First-principles data

Q: What does r²SCAN+rVV10 give for a Si dangling bond (backed by two Si and one O) near the interface of Al2O3 on Si(001) (0.6 Å into the Si from interface 2, the lower (001) face of Si against Al2O3, total charge 0, reaction: Si-H + HF → Si-F + H2) (remark: one path at one site in one model; r2SCAN's zero-point terms may not suit the hybrids; not checked against measurements)?
A: The saddle-point energy measured from the neutral passivated site and a gas-phase HF molecule at infinite separation is 0.33 eV.